Simulation summary

| crystal | symmetry | functional | result |
|---|---|---|---|
| triclinic InCrSn2Cl8 | P-1 | r2SCAN+U+rVV10 | nearest neighbours (Cr–Cl) 2.34 Å; nearest neighbours (Sn–Cl) 2.61 Å; nearest neighbours (In–Cl) 3.08 Å |
| monoclinic NaHgBrF2 | P21/m | HSE | calculated least direct gap 3.61 eV; calculated band gap with spin-orbit coupling 3.44 eV; calculated least direct gap with spin-orbit coupling 3.47 eV |
| monoclinic Mg2Pt2Zn3 | C2/m | r²SCAN | electrons per atom (filled shells, Pt 5d) 9.4; band centre from the Fermi level (filled shells, Pt 5d) -3.50 eV; electrons per atom (filled shells, Zn 3d) 10; band centre from the Fermi level (filled shells, Zn 3d) -7.67 eV |
| CdNiCl5 | C2/c | r2SCAN+U | mean Bader basin volume (Cd) 17.1 Å³; mean Bader basin volume (Ni) 9.6 Å³; mean Bader basin volume (Cl) 27.9 Å³ |
| Gd3Mg3HgIn2 | P-62m | r²SCAN | states at Fermi level with spin-orbit coupling 0.41 per eV per atom |
| tetragonal Eu3Bi2S4F4 | I4/mmm | r2SCAN+rVV10 | electrons per atom (filled shells, Bi 6p) 2.0; band centre from the Fermi level (filled shells, Bi 6p) -4.57 eV; electrons per atom (filled shells, S 3p) 4.6; band centre from the Fermi level (filled shells, S 3p) -3.68 eV; electrons per atom (filled shells, F 2p) 5.5; band centre from the Fermi level (filled shells, F 2p) -6.80 eV |
| tetragonal SrAu2Si2 | I4/mmm | r²SCAN | reflectance (450 nm) 59 %; reflectance (550 nm) 59 %; reflectance (633 nm) 62 %; reflectance (650 nm) 63 % |
| trigonal La9Co2In3 | P-3m1 | r²SCAN | mean Bader charge (La) 0.93 e; mean Bader charge (Co) -1.37 e; mean Bader charge (In) -1.89 e |
| tetragonal LiTlCl4 | P-42c | HSE | calculated band gap 3.61 eV |
| monoclinic Sc6As2PTe3 | C2/m | r²SCAN | reflectance (450 nm) 33 %; reflectance (550 nm) 33 %; reflectance (633 nm) 33 %; reflectance (650 nm) 33 % |
| monoclinic NaAg5Br6 | C2/m | HSE | calculated band gap 2.36 eV |
| monoclinic Sc3Ni2Zn4 | C2/m | r²SCAN | absorption of a small sphere in water (400 to 700 nm) 19 μm²/μm³; absorption of a small sphere in water (700 to 1350 nm) 4.8 μm²/μm³ |
| PdRe2O8 | P-3 | r2SCAN+rVV10 | bulk over shear modulus 1.61; longitudinal sound speed 2.55 km/s; transverse sound speed 1.49 km/s; mean sound speed 1.65 km/s; Debye temperature 195 K; minimum lattice thermal conductivity 0.49 W/(m K) |
| monoclinic SrAu6Zn3 | P21/c | r²SCAN | field gradient Vzz (Sr) 3.99 ×10²¹ V/m²; field gradient's asymmetry (Sr) 0.34; quadrupole coupling size (Sr) 29.5 MHz; highest NQR line (Sr) 4.86 MHz |
| La2B8O15 | P2/c | r²SCAN | bulk over shear modulus 1.53; longitudinal sound speed 8.76 km/s; transverse sound speed 5.17 km/s; mean sound speed 5.73 km/s; Debye temperature 830 K; minimum lattice thermal conductivity 2.5 W/(m K) |
| NiRhZn2 | Fm-3m | r²SCAN | volume 12.5 Å³ per atom |